Simulation summary

formula  space group  theory  result
tetragonal Ba2ScAg3Bi4  P-4m2  r²SCAN+rVV10  principal EFG component V_zz at the Ba site -0.48 ×10²¹ V/m²; asymmetry parameter of the electric field gradient at Ba 0.37; magnitude of e²qQ/h at the Ba site 2.72 MHz; highest pure quadrupole resonance frequency of barium 1.39 MHz; principal EFG component V_zz at the Sc site -0.07 ×10²¹ V/m²; asymmetry parameter of the electric field gradient at Sc 0.00
InTaS2  P63/mmc  r2SCAN meta-GGA  principal EFG component V_zz at the In site 6.09 ×10²¹ V/m²; asymmetry parameter of the electric field gradient at In 0.00; magnitude of e²qQ/h at the In site 114 MHz; highest pure quadrupole resonance frequency of indium 19.0 MHz; principal EFG component V_zz at the Ta site -10.5 ×10²¹ V/m²; asymmetry parameter of the electric field gradient at Ta 0.00
rhombohedral PaTi6Sn4  R-3m  r2SCAN meta-GGA  principal EFG component V_zz at the Ti site -2.81 ×10²¹ V/m²; asymmetry parameter of the electric field gradient at Ti 0.21; magnitude of e²qQ/h at the Ti site 16.8 MHz; highest pure quadrupole resonance frequency of titanium 3.58 MHz
Sc2MnIr5B2  P4/mbm  r2SCAN meta-GGA  principal EFG component V_zz at the Sc site -0.91 ×10²¹ V/m²; asymmetry parameter of the electric field gradient at Sc 0.23; magnitude of e²qQ/h at the Sc site 4.82 MHz; highest pure quadrupole resonance frequency of scandium 1.03 MHz; principal EFG component V_zz at the Mn site 0.53 ×10²¹ V/m²; asymmetry parameter of the electric field gradient at Mn 0.00
orthorhombic Y2Ir3Ga9  Cmcm  r2SCAN meta-GGA  principal EFG component V_zz at the Y site 0.53 ×10²¹ V/m²; asymmetry parameter of the electric field gradient at Y 0.52
CdF2·2H2O  C2/m  r²SCAN+rVV10  principal EFG component V_zz at the Cd site 6.24 ×10²¹ V/m²; asymmetry parameter of the electric field gradient at Cd 0.95; principal EFG component V_zz at the O site -14.9 ×10²¹ V/m²; asymmetry parameter of the electric field gradient at O 0.58; magnitude of e²qQ/h at the O site 9.24 MHz; highest pure quadrupole resonance frequency of oxygen 2.62 MHz
tetragonal TiFeGa2  P4/mmm  r2SCAN meta-GGA  principal EFG component V_zz at the Ti site 2.14 ×10²¹ V/m²; asymmetry parameter of the electric field gradient at Ti 0.00; magnitude of e²qQ/h at the Ti site 12.8 MHz; highest pure quadrupole resonance frequency of titanium 2.74 MHz; principal EFG component V_zz at the Fe site 2.25 ×10²¹ V/m²; asymmetry parameter of the electric field gradient at Fe 0.00
hexagonal Sr3TaN3  P63/m  r2SCAN meta-GGA  principal EFG component V_zz at the Sr site 10.0 ×10²¹ V/m²; asymmetry parameter of the electric field gradient at Sr 0.18; magnitude of e²qQ/h at the Sr site 73.9 MHz; highest pure quadrupole resonance frequency of strontium 12.3 MHz; principal EFG component V_zz at the Ta site 77.2 ×10²¹ V/m²; asymmetry parameter of the electric field gradient at Ta 0.00
orthorhombic Sr2NiCu3  Fmmm  r2SCAN meta-GGA  principal EFG component V_zz at the Ni site 0.61 ×10²¹ V/m²; asymmetry parameter of the electric field gradient at Ni 0.12; magnitude of e²qQ/h at the Ni site 2.39 MHz; highest pure quadrupole resonance frequency of nickel 1.20 MHz
triclinic RbHgFe2I8  P1  r²SCAN+U+rVV10  principal EFG component V_zz at the Rb site -1.68 ×10²¹ V/m²; asymmetry parameter of the electric field gradient at Rb 0.88; magnitude of e²qQ/h at the Rb site 5.41 MHz; highest pure quadrupole resonance frequency of rubidium 3.04 MHz
tetragonal Sr2Ni3RhGe4  P-4m2  r2SCAN meta-GGA  principal EFG component V_zz at the Sr site 0.61 ×10²¹ V/m²; asymmetry parameter of the electric field gradient at Sr 0.77; magnitude of e²qQ/h at the Sr site 4.49 MHz; highest pure quadrupole resonance frequency of strontium 0.710 MHz; principal EFG component V_zz at the Rh site -0.94 ×10²¹ V/m²; asymmetry parameter of the electric field gradient at Rh 0.00
YScPd4Al2  P-6m2  r2SCAN meta-GGA  principal EFG component V_zz at the Al site 3.33 ×10²¹ V/m²; asymmetry parameter of the electric field gradient at Al 0.00; magnitude of e²qQ/h at the Al site 11.8 MHz; highest pure quadrupole resonance frequency of aluminum 3.55 MHz